{"compound": "rhombohedral Ba₂Sr(PO₄)₂", "space_group": "No. 166", "method": "DFT-r2SCAN", "energy above the convex hull [meV atom⁻¹]": 9, "cohesive energy [eV per atom]": 5.87, "calculated density [g/cc]": 4.97}
{"compound": "cubic SrIrP", "space_group": "No. 198", "method": "DFT-r2SCAN", "1D u_rms(Sr) at 298 K [Å]": 0.092, "1D u_rms(Ir) at 298 K [Å]": 0.078, "1D u_rms(P) at 298 K [Å]": 0.085}